Cu3VTe2Se2 (Cmm2) / r2SCAN+rVV10 / magnetic moment 0.00 μB per atom
wurtsalt ZnZrN2 (P3m1), temperature: 300 / HSE06 hybrid DFT / largest principal value of the lattice thermal conductivity tensor at 300 K (HSE06, phonon BTE) 9.42 W/m-K / HSE06-BTE average κ_lat at 300 K with no isotope scattering 9.47 W/m-K / 4-phonon scattering normalised by total scattering for heat-transporting modes at 300 K (phonon Boltzmann equation, HSE06 hybrid DFT) 9.0 % / κ-weighted median phonon MFP (HSE06, BTE, 300 K) 23.0 nm / κL along a at 300 K (HSE06, BTE) 9.42 W/m-K / phononic thermal conductivity κph parallel to the crystallographic b axis at 300 K from the BTE at the HSE06 level 9.42 W/m-K
Ta3Se2 (tantalum selenide) (I4/mmm) / optB86b-vdW (remark: with spin-orbit coupling) / formation energy with respect to competing phases 31 meV atom⁻¹
TaNiAl intermetallic (Amm2) / r2SCAN meta-GGA / average volume per atom 13.9 Å3/atom
Sr2AlSbO6 (I4/m) / HSE06 hybrid DFT / magnetic moment 0.00 μB per atom
Hf2Sb3Te (Cm), (10-1) facet / r2SCAN+rVV10 / surface energy 0.93 J/m²
Mn2AlCr3S8 (manganese aluminum chromium sulfide) (R-3m), (02-21) facet / r2SCAN meta-GGA / surface energy 0.94 J/m²
Y2Ni intermetallic (Pnma), spin-orbit: if heavy / r2SCAN meta-GGA / ω_log 10.7 meV / r2SCAN London penetration depth λL in the clean limit, including any SOC correction 95 nm / clean-limit coherence length (r2SCAN, with any SOC correction) 106 nm / r2SCAN Fermi-surface spread of the superconducting gap Δk, including any spin-orbit correction 25 % / electron–phonon coupling constant times mean square phonon energy (r2SCAN, including any spin–orbit correction) 103 meV²